Relaxed structures from a DFT study of these cases:
- an N vacancy with added F near the interface of h-BN on monolayer WSe2
- an N vacancy near the interface of h-BN on monolayer WSe2

They can include metastable forms and reference structures, such as a clean host or a free molecule. Learned potentials proposed many of the starting structures, and made any amorphous part.

A periodic cell (B84FN83Se32W16), relaxed in r2SCAN+rVV10:
216
Lattice="13.1978 0 0 0 11.4296 0 0 0 16.7688" pbc="T T T"
Se 12.933 0.949 1.524
Se 3.025 0.959 1.542
Se 6.319 0.953 1.532
Se 9.621 0.959 1.528
Se 1.394 3.826 1.528
Se 4.668 3.821 1.534
Se 7.973 3.819 1.525
Se 11.278 3.814 1.52
Se 3.028 6.679 1.548
Se 6.317 6.679 1.541
Se 9.623 6.68 1.522
Se 12.928 6.679 1.536
Se 1.383 9.525 1.544
Se 4.675 9.53 1.547
Se 7.961 9.535 1.528
Se 11.29 9.538 1.526
W 1.377 0.003 3.204
W 4.676 0.007 3.207
W 7.973 0.008 3.197
W 11.277 0.011 3.192
W 3.028 2.866 3.203
W 6.319 2.861 3.186
W 9.624 2.862 3.186
W 12.943 2.856 3.175
W 1.377 5.723 3.206
W 4.676 5.721 3.21
W 7.974 5.726 3.193
W 11.275 5.725 3.188
W 3.029 8.579 3.215
W 6.327 8.58 3.208
W 9.627 8.597 3.177
W 12.927 8.58 3.204
Se 7.958 3.805 4.838
Se 11.303 3.797 4.819
Se 9.625 6.715 4.828
Se 3.023 0.961 4.87
Se 6.327 0.964 4.865
Se 9.625 0.965 4.86
Se 12.924 0.964 4.859
Se 1.375 3.813 4.865
Se 4.678 3.81 4.869
Se 3.025 6.671 4.877
Se 6.331 6.672 4.874
Se 12.914 6.673 4.868
Se 1.372 9.53 4.875
Se 4.682 9.534 4.878
Se 7.982 9.534 4.864
Se 11.272 9.538 4.86
F 9.677 4.847 6.853
B 10.258 4.176 7.878
N 9.691 2.934 8.273
N 11.565 4.556 8.288
B 2.118 0.243 8.373
B 8.712 0.264 8.418
N 3.537 0.543 8.377
N 10.131 0.496 8.446
B 12.966 1.035 8.383
B 6.371 1.105 8.393
N 1.18 1.327 8.374
N 7.785 1.377 8.405
B 10.62 1.844 8.39
B 4.031 1.91 8.376
N 12.031 2.121 8.384
N 5.455 2.212 8.393
B 1.66 2.689 8.392
B 8.275 2.741 8.386
N 3.075 2.982 8.371
B 12.509 3.479 8.393
B 5.955 3.586 8.441
N 0.715 3.771 8.432
B 3.542 4.344 8.389
N 4.964 4.633 8.427
B 1.162 5.139 8.407
N 2.581 5.422 8.381
B 11.969 5.926 8.397
B 5.413 5.993 8.438
N 0.194 6.215 8.42
B 3.043 6.787 8.371
N 4.458 7.072 8.38
B 0.669 7.575 8.397
N 2.088 7.865 8.37
B 11.467 8.339 8.45
B 4.916 8.438 8.376
N 12.899 8.639 8.395
N 6.325 8.728 8.389
B 2.565 9.229 8.37
N 3.978 9.521 8.372
B 0.201 10.008 8.382
B 6.814 10.082 8.39
N 1.622 10.308 8.374
N 8.23 10.335 8.418
B 11.062 10.828 8.433
B 4.468 10.883 8.374
N 12.475 11.105 8.392
N 5.883 11.173 8.375
N 7.404 3.902 8.495
N 6.824 6.285 8.522
N 10.944 6.954 8.494
B 7.252 7.652 8.479
N 8.667 7.877 8.517
B 9.16 9.23 8.461
N 10.572 9.468 8.457
B 7.883 5.319 8.596
B 9.47 6.688 8.592
N 2.109 0.262 11.631
B 3.523 0.535 11.634
B 10.122 0.535 11.645
N 6.351 1.079 11.644
N 12.95 1.079 11.632
B 1.166 1.351 11.632
B 7.765 1.352 11.647
N 3.994 1.895 11.637
N 10.593 1.896 11.632
B 5.408 2.168 11.644
B 12.007 2.168 11.63
N 1.637 2.712 11.633
N 8.236 2.712 11.646
B 3.051 2.984 11.639
B 9.65 2.985 11.638
N 12.478 3.528 11.627
B 0.695 3.8 11.633
N 3.523 4.345 11.645
N 10.121 4.345 11.642
B 11.534 4.617 11.637
N 1.166 5.161 11.638
B 2.58 5.433 11.643
N 12.007 5.977 11.646
B 0.223 6.249 11.642
N 3.051 6.794 11.644
N 0.694 7.61 11.643
B 2.108 7.882 11.641
B 12.95 8.699 11.648
N 2.58 9.243 11.636
B 3.994 9.515 11.64
N 0.223 10.059 11.641
B 1.637 10.331 11.635
N 4.465 10.876 11.637
B 5.879 11.148 11.645
B 12.479 11.148 11.642
N 8.707 0.263 11.65
N 5.88 3.528 11.653
B 7.294 3.8 11.657
B 4.937 4.617 11.656
N 7.764 5.162 11.672
B 9.179 5.433 11.662
N 5.408 5.978 11.664
B 6.822 6.25 11.675
N 9.65 6.794 11.675
B 4.465 7.066 11.654
B 11.065 7.066 11.661
N 7.293 7.611 11.676
B 8.707 7.883 11.678
N 4.937 8.427 11.65
N 11.536 8.426 11.66
B 6.35 8.699 11.662
N 9.179 9.243 11.671
B 10.593 9.515 11.663
N 6.822 10.06 11.655
B 8.236 10.332 11.661
N 11.064 10.876 11.65
B 2.113 0.26 14.879
B 8.712 0.26 14.883
N 3.527 0.531 14.87
N 10.126 0.531 14.869
B 6.354 1.076 14.899
B 12.954 1.076 14.891
N 1.17 1.348 14.89
N 7.769 1.348 14.898
B 3.998 1.892 14.893
B 10.597 1.892 14.889
N 5.412 2.165 14.898
N 12.011 2.165 14.89
B 1.64 2.709 14.889
B 8.239 2.709 14.893
N 3.055 2.981 14.904
N 9.654 2.981 14.903
B 5.883 3.526 14.884
B 12.482 3.526 14.876
N 0.697 3.797 14.867
N 7.296 3.797 14.874
B 3.527 4.342 14.896
B 10.126 4.342 14.894
N 4.941 4.615 14.883
N 11.54 4.615 14.874
B 1.169 5.157 14.876
B 7.769 5.157 14.883
N 2.584 5.429 14.895
N 9.183 5.429 14.898
B 5.413 5.974 14.889
B 12.011 5.974 14.881
N 0.228 6.246 14.871
N 6.827 6.246 14.882
B 3.055 6.79 14.902
B 9.654 6.79 14.904
N 4.47 7.063 14.904
N 11.069 7.063 14.901
B 0.699 7.606 14.895
B 7.297 7.606 14.905
N 2.112 7.879 14.9
N 8.711 7.879 14.907
B 4.94 8.424 14.901
B 11.539 8.424 14.897
N 6.355 8.696 14.916
N 12.954 8.696 14.908
B 2.583 9.24 14.884
B 9.182 9.24 14.889
N 3.997 9.512 14.877
N 10.596 9.512 14.876
B 0.227 10.057 14.894
B 6.826 10.057 14.901
N 1.641 10.329 14.878
N 8.24 10.33 14.884
B 4.469 10.872 14.88
B 11.068 10.872 14.877
N 5.883 11.144 14.896
N 12.482 11.144 14.889

A periodic cell (B84FN83Se32W16, charge -2), relaxed in r2SCAN+rVV10:
216
Lattice="13.1978 0 0 0 11.4296 0 0 0 16.7688" pbc="T T T"
Se 6.61 4.076 1.353
Se 11.534 1.227 1.55
Se 13.195 4.094 1.534
Se 11.531 6.946 1.545
Se 3.289 9.794 1.546
Se 6.567 9.846 1.548
Se 9.884 9.821 1.53
Se 1.627 1.222 1.572
Se 4.903 1.286 1.617
Se 8.225 1.255 1.577
Se 3.303 4.059 1.597
Se 9.867 4.077 1.569
Se 1.657 6.941 1.558
Se 4.956 6.946 1.585
Se 8.177 6.945 1.583
Se 13.193 9.804 1.562
W 3.231 0.232 3.24
W 6.578 0.288 3.231
W 9.904 0.275 3.22
W 13.172 0.279 3.229
W 1.583 3.113 3.234
W 11.571 3.125 3.212
W 8.103 3.206 3.216
W 5.127 3.278 3.235
W 6.555 5.781 3.215
W 3.287 5.99 3.231
W 9.879 6 3.204
W 13.194 5.989 3.207
W 1.655 8.846 3.228
W 4.944 8.903 3.231
W 8.225 8.924 3.204
W 11.524 8.861 3.202
Se 9.869 4.069 4.834
Se 8.168 6.957 4.806
Se 11.541 6.957 4.838
Se 1.617 1.222 4.901
Se 11.527 1.236 4.895
Se 4.912 1.285 4.859
Se 8.233 1.26 4.873
Se 3.302 4.063 4.875
Se 13.175 4.107 4.908
Se 1.641 6.934 4.89
Se 4.964 6.943 4.872
Se 3.288 9.785 4.923
Se 6.586 9.835 4.899
Se 9.885 9.807 4.891
Se 13.174 9.794 4.881
Se 6.632 4.088 5.1
F 9.865 6.027 6.93
B 10.137 6.886 7.928
N 11.491 7.034 8.35
N 9.145 7.832 8.311
B 2.516 0.193 8.393
B 9.115 0.175 8.448
N 3.93 0.451 8.381
N 10.525 0.466 8.441
B 0.153 1.027 8.428
B 6.745 0.977 8.427
N 1.567 1.288 8.433
B 4.393 1.816 8.394
N 5.812 2.076 8.434
B 2.019 2.654 8.423
N 3.447 2.911 8.416
N 1.053 3.743 8.449
B 3.939 4.266 8.431
B 1.561 5.09 8.434
N 2.989 5.351 8.432
B 12.378 5.914 8.436
N 0.61 6.173 8.443
B 3.493 6.7 8.425
B 1.112 7.53 8.42
B 7.752 7.5 8.405
N 2.537 7.791 8.412
B 5.371 8.322 8.422
B 11.969 8.383 8.42
N 0.183 8.636 8.446
N 6.788 8.585 8.421
B 3 9.155 8.39
B 9.605 9.186 8.402
N 4.418 9.414 8.397
N 11.019 9.463 8.413
B 0.645 9.998 8.41
B 7.238 9.958 8.403
N 2.058 10.257 8.396
N 8.648 10.25 8.44
B 4.873 10.781 8.376
B 11.481 10.82 8.413
N 6.286 11.045 8.394
N 12.894 11.092 8.415
N 8.158 1.241 8.483
B 10.986 1.829 8.478
N 12.392 2.115 8.466
B 8.623 2.582 8.546
B 6.295 3.433 8.487
B 12.807 3.493 8.482
N 5.367 4.527 8.485
N 11.806 4.583 8.547
B 5.902 5.865 8.49
N 7.366 6.106 8.536
N 4.927 6.954 8.461
N 10.023 2.897 8.568
N 7.714 3.686 8.59
B 10.333 4.294 8.643
B 8.338 4.974 8.647
N 2.515 0.186 11.658
N 9.114 0.185 11.677
B 3.929 0.458 11.659
B 10.528 0.458 11.682
N 0.158 1.002 11.673
N 6.757 1.002 11.674
B 1.572 1.275 11.667
B 8.171 1.274 11.688
N 4.4 1.818 11.665
N 10.999 1.818 11.696
B 5.814 2.091 11.678
B 12.413 2.091 11.688
N 2.043 2.635 11.669
N 8.642 2.634 11.703
B 3.457 2.907 11.669
B 10.056 2.906 11.706
N 6.285 3.451 11.69
N 12.884 3.451 11.687
B 1.101 3.724 11.676
B 7.699 3.723 11.702
N 3.929 4.268 11.672
N 10.528 4.267 11.705
B 5.343 4.54 11.682
B 11.942 4.54 11.689
N 1.572 5.084 11.671
N 8.171 5.084 11.7
B 2.986 5.356 11.67
B 9.585 5.356 11.689
N 5.815 5.901 11.678
N 12.413 5.901 11.672
B 0.629 6.173 11.669
B 7.228 6.173 11.682
N 3.458 6.717 11.665
N 10.056 6.716 11.666
B 4.872 6.989 11.668
B 11.469 6.989 11.663
N 1.101 7.533 11.661
N 7.7 7.533 11.666
B 2.515 7.805 11.661
B 9.114 7.804 11.66
N 5.343 8.35 11.66
N 11.942 8.35 11.653
B 0.158 8.622 11.658
B 6.757 8.621 11.661
N 2.986 9.166 11.656
N 9.585 9.166 11.654
B 4.4 9.438 11.657
B 10.999 9.438 11.657
N 0.629 9.983 11.659
N 7.228 9.982 11.66
B 2.044 10.255 11.658
B 8.643 10.254 11.664
N 4.872 10.799 11.656
N 11.471 10.799 11.667
B 6.286 11.071 11.663
B 12.885 11.071 11.667
B 2.517 0.184 14.905
B 9.114 0.184 14.904
N 3.93 0.455 14.91
N 10.529 0.455 14.913
B 0.161 1.001 14.908
B 6.759 1.001 14.896
N 1.574 1.272 14.876
N 8.173 1.272 14.866
B 4.403 1.816 14.913
B 11.001 1.816 14.921
N 5.817 2.089 14.89
N 12.416 2.09 14.914
B 2.046 2.632 14.902
B 8.644 2.632 14.885
N 3.46 2.904 14.9
N 10.059 2.904 14.904
B 6.288 3.45 14.888
B 12.887 3.45 14.921
N 1.104 3.721 14.907
N 7.703 3.721 14.864
B 3.931 4.266 14.906
B 10.529 4.266 14.918
N 5.344 4.538 14.876
N 11.943 4.538 14.912
B 1.575 5.082 14.921
B 8.173 5.081 14.898
N 2.988 5.355 14.907
N 9.587 5.355 14.905
B 5.816 5.898 14.885
B 12.414 5.899 14.905
N 0.631 6.17 14.912
N 7.229 6.17 14.892
B 3.461 6.715 14.9
B 10.059 6.715 14.9
N 4.873 6.987 14.864
N 11.472 6.987 14.868
B 1.103 7.531 14.916
B 7.702 7.53 14.913
N 2.518 7.804 14.905
N 9.116 7.804 14.903
B 5.345 8.346 14.899
B 11.944 8.347 14.897
N 0.16 8.619 14.904
N 6.759 8.619 14.905
B 2.989 9.164 14.917
B 9.587 9.164 14.915
N 4.403 9.436 14.905
N 11.002 9.436 14.902
B 0.631 9.98 14.919
B 7.229 9.98 14.918
N 2.045 10.253 14.909
N 8.643 10.253 14.908
B 4.874 10.797 14.919
B 11.472 10.797 14.921
N 6.287 11.07 14.908
N 12.886 11.07 14.913

A periodic cell (B84FN83Se32W16, charge -1, net moment 1 μB), relaxed in r2SCAN+rVV10:
216
Lattice="13.1978 0 0 0 11.4296 0 0 0 16.7688" pbc="T T T"
Se 6.521 4.21 1.523
Se 9.819 4.202 1.547
Se 13.142 4.216 1.527
Se 11.472 7.075 1.543
Se 3.231 9.935 1.548
Se 9.832 9.938 1.518
Se 8.159 1.347 1.554
Se 1.574 1.36 1.571
Se 4.857 1.361 1.579
Se 11.465 1.35 1.558
Se 3.221 4.21 1.573
Se 1.576 7.078 1.56
Se 4.859 7.076 1.562
Se 8.151 7.076 1.555
Se 6.508 9.93 1.561
Se 13.134 9.934 1.556
W 3.206 0.382 3.235
W 6.518 0.401 3.225
W 9.806 0.38 3.214
W 13.12 0.404 3.223
W 1.552 3.267 3.229
W 4.905 3.289 3.23
W 8.143 3.255 3.203
W 11.508 3.275 3.202
W 3.218 6.12 3.227
W 6.496 6.086 3.21
W 9.818 6.116 3.2
W 13.121 6.102 3.203
W 1.599 8.993 3.225
W 4.853 8.979 3.228
W 8.199 9.01 3.204
W 11.461 8.992 3.198
Se 9.819 4.187 4.834
Se 8.15 7.084 4.838
Se 11.481 7.086 4.832
Se 1.563 1.36 4.892
Se 4.866 1.362 4.886
Se 8.169 1.358 4.879
Se 11.458 1.361 4.873
Se 3.22 4.212 4.889
Se 6.542 4.217 4.912
Se 13.118 4.226 4.901
Se 1.56 7.071 4.881
Se 4.871 7.069 4.886
Se 3.228 9.927 4.915
Se 6.526 9.923 4.882
Se 9.835 9.928 4.896
Se 13.114 9.926 4.879
F 9.872 6.042 6.918
B 10.149 6.867 7.947
N 9.159 7.809 8.341
B 2.531 0.168 8.393
N 3.946 0.427 8.375
N 10.541 0.442 8.444
B 0.168 1.002 8.43
B 6.761 0.953 8.427
N 1.583 1.263 8.427
B 4.408 1.791 8.387
N 5.827 2.052 8.419
B 2.034 2.63 8.414
N 3.462 2.887 8.4
N 1.068 3.718 8.436
B 3.954 4.242 8.42
B 1.575 5.065 8.43
N 3.004 5.327 8.426
B 12.394 5.89 8.436
N 0.625 6.149 8.439
B 3.507 6.676 8.424
N 11.505 7.01 8.358
B 1.126 7.506 8.421
B 7.766 7.478 8.421
N 2.551 7.766 8.409
B 5.386 8.299 8.424
B 11.985 8.358 8.429
N 0.198 8.612 8.446
N 6.802 8.562 8.427
B 3.014 9.131 8.393
B 9.62 9.163 8.427
N 4.432 9.39 8.393
N 11.034 9.439 8.423
B 7.253 9.934 8.418
B 0.66 9.974 8.417
N 2.073 10.232 8.397
B 4.888 10.757 8.379
B 11.496 10.796 8.423
N 6.301 11.021 8.399
N 12.909 11.067 8.421
B 9.13 0.151 8.458
N 8.173 1.218 8.479
B 11.002 1.804 8.477
N 12.407 2.09 8.462
B 8.639 2.558 8.532
B 6.311 3.409 8.468
B 12.822 3.468 8.475
N 5.383 4.503 8.459
N 11.821 4.558 8.536
B 5.916 5.841 8.48
N 7.38 6.083 8.528
N 4.942 6.93 8.454
N 8.663 10.227 8.457
N 10.038 2.874 8.556
N 7.73 3.663 8.554
B 10.351 4.271 8.631
B 8.352 4.953 8.628
N 2.533 0.149 11.657
N 9.132 0.148 11.68
B 3.947 0.421 11.66
B 10.546 0.42 11.683
N 0.176 0.965 11.671
N 6.775 0.965 11.677
B 1.591 1.237 11.666
B 8.189 1.236 11.69
N 4.418 1.781 11.666
N 11.018 1.781 11.696
B 5.832 2.053 11.68
B 12.432 2.054 11.686
N 2.062 2.598 11.667
N 8.661 2.597 11.704
B 3.476 2.87 11.669
B 10.075 2.869 11.706
N 6.304 3.414 11.692
N 12.903 3.414 11.685
B 1.119 3.687 11.674
B 7.718 3.686 11.704
N 3.947 4.231 11.673
N 10.546 4.23 11.703
B 5.361 4.503 11.684
B 11.96 4.503 11.687
N 1.591 5.047 11.67
N 8.189 5.046 11.702
B 3.005 5.319 11.67
B 9.604 5.32 11.69
N 5.833 5.863 11.681
N 12.432 5.863 11.671
B 0.648 6.136 11.667
B 7.247 6.136 11.685
N 3.476 6.68 11.665
N 10.075 6.679 11.669
B 4.89 6.952 11.67
B 11.488 6.951 11.663
N 1.119 7.496 11.661
N 7.718 7.496 11.67
B 2.533 7.768 11.661
B 9.133 7.767 11.663
N 5.361 8.312 11.663
N 11.96 8.312 11.654
B 0.176 8.585 11.658
B 6.776 8.584 11.665
N 3.005 9.129 11.656
N 9.604 9.129 11.658
B 4.419 9.401 11.658
B 11.018 9.401 11.659
N 0.648 9.945 11.659
N 7.247 9.945 11.664
B 2.062 10.218 11.657
B 8.661 10.217 11.667
N 4.89 10.762 11.658
N 11.489 10.762 11.668
B 6.304 11.034 11.666
B 12.903 11.034 11.667
B 2.536 0.139 14.901
B 9.135 0.139 14.902
N 3.95 0.411 14.915
N 10.549 0.411 14.914
B 0.181 0.956 14.9
B 6.78 0.956 14.902
N 1.595 1.227 14.876
N 8.193 1.227 14.878
B 4.423 1.772 14.922
B 11.022 1.772 14.922
N 5.837 2.045 14.913
N 12.436 2.045 14.912
B 2.066 2.587 14.906
B 8.665 2.587 14.911
N 3.48 2.86 14.916
N 10.079 2.86 14.92
B 6.308 3.405 14.922
B 12.907 3.405 14.919
N 1.124 3.676 14.915
N 7.723 3.676 14.921
B 3.951 4.221 14.918
B 10.549 4.221 14.921
N 5.364 4.493 14.911
N 11.963 4.493 14.912
B 1.595 5.038 14.92
B 8.194 5.038 14.924
N 3.008 5.311 14.908
N 9.607 5.311 14.911
B 5.836 5.854 14.904
B 12.435 5.854 14.9
N 0.651 6.125 14.911
N 7.25 6.125 14.916
B 3.48 6.671 14.898
B 10.079 6.671 14.897
N 4.894 6.942 14.875
N 11.493 6.942 14.868
B 1.123 7.486 14.913
B 7.722 7.486 14.918
N 2.538 7.76 14.903
N 9.137 7.76 14.904
B 5.365 8.302 14.903
B 11.964 8.302 14.896
N 0.18 8.575 14.906
N 6.779 8.575 14.911
B 3.009 9.12 14.912
B 9.608 9.12 14.91
N 4.423 9.391 14.911
N 11.022 9.391 14.906
B 0.651 9.936 14.91
B 7.25 9.936 14.913
N 2.065 10.208 14.904
N 8.664 10.208 14.904
B 4.894 10.752 14.919
B 11.493 10.752 14.915
N 6.308 11.026 14.906
N 12.907 11.026 14.904

A periodic cell (B84FN83Se32W16), relaxed in r2SCAN+rVV10:
216
Lattice="13.1978 0 0 0 11.4296 0 0 0 16.7688" pbc="T T T"
Se 5.335 1.34 1.544
Se 11.945 1.338 1.545
Se 8.645 1.353 1.548
Se 0.4 4.22 1.545
Se 3.682 4.218 1.545
Se 6.985 4.213 1.541
Se 10.296 4.212 1.54
Se 8.64 7.07 1.542
Se 6.981 9.932 1.547
Se 10.299 9.932 1.549
Se 2.044 1.351 1.557
Se 2.039 7.069 1.562
Se 5.338 7.074 1.553
Se 11.947 7.073 1.557
Se 0.396 9.922 1.563
Se 3.684 9.924 1.56
W 0.395 0.399 3.222
W 3.692 0.399 3.222
W 6.992 0.404 3.214
W 10.293 0.402 3.216
W 11.955 3.249 3.195
W 2.042 3.261 3.216
W 5.328 3.25 3.197
W 8.644 3.26 3.205
W 0.392 6.115 3.224
W 3.693 6.116 3.221
W 6.989 6.12 3.208
W 10.294 6.117 3.21
W 2.041 8.971 3.231
W 5.34 8.976 3.221
W 8.64 8.986 3.199
W 11.94 8.975 3.225
Se 6.964 4.198 4.843
Se 10.323 4.192 4.845
Se 2.045 1.357 4.885
Se 5.341 1.356 4.88
Se 8.643 1.362 4.88
Se 11.941 1.356 4.881
Se 0.388 4.206 4.881
Se 3.694 4.207 4.879
Se 2.041 7.061 4.892
Se 5.347 7.068 4.885
Se 8.639 7.098 4.852
Se 11.935 7.066 4.89
Se 0.39 9.927 4.893
Se 3.692 9.928 4.892
Se 6.995 9.93 4.88
Se 10.283 9.93 4.883
F 8.711 5.139 6.867
B 7.87 4.99 7.922
N 7.539 3.665 8.335
N 7.074 6.109 8.307
B 2.384 0.144 8.368
B 8.994 0.132 8.448
N 3.802 0.406 8.368
N 10.396 0.457 8.435
B 0.016 0.973 8.408
B 6.641 0.953 8.435
N 1.434 1.233 8.393
B 4.268 1.765 8.402
B 1.909 2.591 8.393
B 8.515 2.618 8.435
N 3.324 2.855 8.387
B 6.134 3.39 8.422
N 0.973 3.687 8.409
B 3.793 4.216 8.394
N 5.2 4.484 8.403
B 1.456 5.043 8.393
N 2.863 5.313 8.388
B 5.666 5.846 8.409
N 0.53 6.142 8.399
B 3.332 6.676 8.411
N 4.742 6.943 8.445
B 7.594 7.443 8.409
B 0.988 7.506 8.389
N 2.398 7.771 8.392
B 5.233 8.296 8.416
N 0.035 8.585 8.392
N 6.657 8.551 8.42
B 2.871 9.129 8.38
N 4.29 9.39 8.393
B 0.5 9.948 8.374
B 7.12 9.918 8.425
N 1.917 10.214 8.359
N 8.538 10.172 8.443
B 4.758 10.751 8.385
B 11.331 10.775 8.424
N 6.177 11.016 8.407
N 12.747 11.038 8.391
N 8.058 1.236 8.457
B 10.85 1.852 8.471
N 5.681 2.03 8.451
N 12.273 2.075 8.451
N 9.914 2.997 8.525
B 12.755 3.426 8.456
N 11.828 4.533 8.524
B 12.334 5.876 8.491
N 11.37 6.936 8.543
N 9.028 7.634 8.522
B 11.82 8.309 8.46
B 9.474 9.05 8.479
N 10.873 9.391 8.46
B 10.403 4.412 8.613
B 10.005 6.509 8.62
N 2.402 0.153 11.647
B 3.816 0.425 11.648
N 4.287 1.786 11.648
B 3.345 2.874 11.649
N 6.173 3.419 11.646
N 3.816 4.235 11.646
B 5.231 4.507 11.644
N 5.702 5.868 11.644
N 3.345 6.684 11.648
B 4.759 6.956 11.647
N 2.873 9.133 11.646
B 4.288 9.405 11.648
B 1.931 10.222 11.65
N 4.759 10.766 11.649
N 9.001 0.153 11.674
B 10.415 0.425 11.677
N 0.045 0.969 11.663
N 6.644 0.969 11.659
B 1.459 1.242 11.655
B 8.058 1.242 11.668
N 10.886 1.786 11.681
B 5.702 2.058 11.651
B 12.3 2.058 11.677
N 1.931 2.602 11.654
N 8.53 2.602 11.669
B 9.943 2.874 11.682
N 12.772 3.419 11.681
B 0.988 3.691 11.667
B 7.587 3.692 11.658
N 10.416 4.235 11.693
B 11.83 4.507 11.692
N 1.46 5.051 11.662
N 8.059 5.051 11.664
B 2.874 5.324 11.652
B 9.472 5.323 11.681
N 12.301 5.868 11.689
B 0.517 6.14 11.673
B 7.117 6.139 11.655
N 9.944 6.684 11.693
B 11.358 6.957 11.693
N 0.988 7.501 11.662
N 7.587 7.5 11.665
B 2.402 7.773 11.652
B 9.001 7.773 11.681
N 5.23 8.317 11.65
N 11.829 8.317 11.683
B 0.045 8.589 11.669
B 6.644 8.589 11.66
N 9.472 9.133 11.681
B 10.886 9.405 11.682
N 0.517 9.95 11.658
N 7.116 9.95 11.665
B 8.53 10.222 11.674
N 11.358 10.766 11.675
B 6.173 11.038 11.658
B 12.772 11.038 11.666
B 2.409 0.153 14.906
B 9.007 0.153 14.914
N 3.823 0.425 14.917
N 10.422 0.425 14.93
B 0.052 0.97 14.899
B 6.651 0.97 14.893
N 1.466 1.241 14.884
N 8.065 1.241 14.886
B 4.295 1.786 14.905
B 10.894 1.786 14.918
N 5.709 2.059 14.888
N 12.308 2.059 14.899
B 1.938 2.601 14.893
B 8.537 2.601 14.897
N 3.352 2.873 14.905
N 9.951 2.873 14.917
B 6.181 3.419 14.895
B 12.78 3.419 14.905
N 0.996 3.69 14.894
N 7.595 3.69 14.891
B 3.823 4.235 14.907
B 10.422 4.235 14.921
N 5.237 4.507 14.907
N 11.836 4.507 14.923
B 1.467 5.051 14.912
B 8.065 5.051 14.912
N 2.88 5.324 14.907
N 9.479 5.324 14.917
B 5.708 5.868 14.904
B 12.307 5.868 14.918
N 0.524 6.14 14.928
N 7.122 6.14 14.921
B 3.352 6.684 14.892
B 9.95 6.684 14.903
N 4.765 6.956 14.88
N 11.364 6.956 14.896
B 0.996 7.501 14.915
B 7.594 7.501 14.912
N 2.41 7.774 14.892
N 9.008 7.774 14.898
B 5.237 8.316 14.892
B 11.836 8.316 14.904
N 0.053 8.588 14.917
N 6.651 8.588 14.91
B 2.881 9.133 14.898
B 9.48 9.133 14.906
N 4.296 9.405 14.89
N 10.895 9.405 14.901
B 0.524 9.95 14.917
B 7.122 9.95 14.914
N 1.938 10.222 14.913
N 8.537 10.222 14.919
B 4.766 10.765 14.907
B 11.365 10.765 14.919
N 6.18 11.039 14.908
N 12.779 11.039 14.916
